Calculated properties

gas-phase dissociative electron attachment e⁻ + SiH2(NCMe) → SiH(NCMe)⁻ + H, NCMe: acetonitrile | r2SCAN-D4//ωB97X-D3(BJ) (remark: not checked against measurements) | thermochemical threshold energy at 0 K 1.76 eV
bimolecular gas-phase exchange WCl6 + Si2H6 → WHCl5 + SiH3SiH2Cl | transition-state theory with Eckart tunneling on ωB97M-V//ωB97X-D3(BJ) (remark: not checked against measurements; part of the path wasn't followed, so the barrier may be higher) | log10 of the rate constant in cm³ molecule⁻¹ s⁻¹ (100 °C, high-pressure limit) -24.8 | log10 of the rate constant in cm³ molecule⁻¹ s⁻¹ (200 °C, high-pressure limit) -22.5 | log10 of the rate constant in cm³ molecule⁻¹ s⁻¹ (300 °C, high-pressure limit) -20.9 | log10 of the rate constant in cm³ molecule⁻¹ s⁻¹ (400 °C, high-pressure limit) -19.8
RhAl (rhodium aluminide) (Pm-3m, No. 221), substitutional Si on the Al sublattice at an anti-phase boundary on (110), with a shift of 1/2[1-11], after sliding sideways from the ideal structure | RPBE on r2SCAN geometries (remark: not checked against measurements) | segregation energy (on the site nearest the fault plane, negative if bound) -0.625 eV
gas-phase dissociative electron attachment e⁻ + InMe2(NH2) → InMe(NH2)⁻ + CH3 | PBE0-D3(BJ)//ωB97X-D3(BJ) (remark: not checked against measurements; a structure keeps a stray imaginary mode) | thermochemical threshold energy at 0 K 1.24 eV
fifth intermediate in the aqueous cleavage of the Si-N bond of Si(NH2)3-NHSiH3 (a cluster model of silicon nitride) by HF with H3PO4, 3 further explicit waters, etchant at 1 mol/L, its parts already together, associative path; at this point: adduct | ωB97M-V/SMD//B3LYP-D4 | Si-N Wiberg bond order (bond to the leaving group) 0.48 | intrinsic atomic orbital charge on the central Si 1.78 e | intrinsic atomic orbital charge on the leaving N -0.94 e
amorphous In-Zn oxide (In:Zn = 1:3), Zn atom (neighbours O at 1.92, 1.94 and 1.96 Å; H at 1.63 Å; nearest metal Zn at 2.85 Å; 1.63 Å from the defect) at interstitial H (charge 0; as H on metal; nearest metals Zn at 1.6 Å, Zn at 1.7 Å, Zn at 2.8 Å, In at 2.9 Å and Zn at 3.4 Å) | LAK on r2SCAN geometries (remark: a learned potential made the glass; the structure isn't a minimum in HSE06; this form is never the stable one in HSE06) | net s spin on the atom (in its PAW sphere) -0.014 electrons | net p spin on the atom (in its PAW sphere) -0.012 electrons | net d spin on the atom (in its PAW sphere) 0.112 electrons
non-crystalline Si3N4 with 4.3 surface NH2 and 4.3 surface NH per square nanometer, tricarbonyl(trimethylenemethane)ruthenium adsorbed on a full inhibitor layer of methanesulfonic acid (bound by MeSO3H + NH2* → CH3SO3* + NH3; 3.4 per nm²), 1.16 nm² cell | ωB97M-V//r2SCAN+rVV10 (remark: not checked against measurements; one patch of a glass that a learned potential made; the slab has a lower form) | molecular adsorption energy (negative if bound) -0.74 eV
the aqueous equilibrium [Cu(NH3)(H2O)4]²⁺ + NH3 ⇌ [Cu(NH3)2(H2O)4]²⁺ | PBE0-D3(BJ)/SMD//B3LYP-D4 with 12 explicit outer waters (remark: the same calculation in ωB97M-V/SMD missed its lab check; the method's mean absolute error on like measurements is 2.2 log units) | log10 of the binding constant at 25 °C 4.6
GaAs(100)-(2×2), ending in As dimers with one H each, etch step *AsH + HF(g) → F (on 2 Ga) + *AsH-H (HF splitting its H-F bond), 1.28 nm² cell | RPBE//r2SCAN+rVV10 (remark: not checked against measurements) | adsorption energy before reaction (negative if bound) -0.06 eV | reaction energy (from the separated reactants to the product) -0.09 eV
HNMe2 adsorbed on amorphous Si2N2O with 1.7 NH2, 3.4 OH and 3.4 NH per nm², coverage 0.85 per nm², intact | r2SCAN+rVV10 (remark: one small patch, and a learned potential made the glass; the surface is metastable, as it has a lower form) | deformation energy of the surface 0.36 eV | deformation energy of the adsorbate 0.01 eV | interaction energy of the deformed adsorbate and surface -1.16 eV | nonlocal dispersion term of the adsorption energy -0.20 eV
clean Ru(0001) surface, reaction Ru(cymene)(chd) → C16H21Ru* + H* (by C-H scission; Ru(cymene)(chd) = (1,3-cyclohexadiene)(p-cymene)ruthenium) at a full inhibitor layer of acetic acid (bound by AcOH → C2H3O2* + ½ H2; 7.6 per nm²), 1.57 nm² cell, gas at 10 Pa | transition-state theory on rev-vdW-DF2//r2SCAN+rVV10 (remark: not checked against measurements; from a constrained structure, not a true saddle; the final products' energy is unknown; the inhibitors move aside, over an unknown barrier; with estimated vibrations) | log10 of the net rate per site in s⁻¹, ignoring competing reactions (150 °C) -52.0 | log10 of the net rate per site in s⁻¹, ignoring competing reactions (250 °C) -42.6 | log10 of the net rate per site in s⁻¹, ignoring competing reactions (350 °C) -36.2
non-crystalline In–Ga–Zn oxide with [In]:[Ga]:[Zn] = 1:2:1, Ga atom (with a share of the trapped electrons; neighbours O at 1.84, 1.91 and 1.97 Å; nearest metal In at 2.55 Å; 2.6 Å from the defect) at an O vacancy holding one H (charge -1; as H on metal; the missing O was bonded to 1 In, 1 Ga and 1 Zn; nearest metals In at 2.0 Å, Zn at 2.1 Å, Ga at 2.6 Å, Ga at 3.2 Å and Zn at 3.5 Å) | LAK ΔSCF on r2SCAN geometries (remark: not checked against measurements; a learned potential made the glass; metals trap two of the electrons, and in HSE06 such forms are almost never as stable as charge +1; includes a lasting rearrangement of the glass; without the cell's charged background, about 0.2 eV higher per unit of positive charge) | core-level Ga 2p binding-energy shift (relative to its element's mean in the defect-free film) -0.51 eV